* Ru(0001)-(2×2) with 0.25 ML of O in hcp sites, surface Ru atom (bonded to 9 Ru; 1.2 Å below the surface's top heavy atom; one of 4 alike): r2SCAN ΔSCF on r2SCAN+rVV10 geometries Ru 3d5/2 core-level binding energy (CLBE, Fermi-level reference, aligned to one measured peak) 279.49 eV, ruthenium 3d5/2 core-electron binding energy shift (ΔCEBE) from the same level in the substrate -0.51 eV, Ru 3d5/2 core-level shift excluding final-state screening, relative to the same line of the substrate -0.44 eV, Ru 3d5/2 XPS shift due to final-state effects, measured from the substrate's own peak -0.07 eV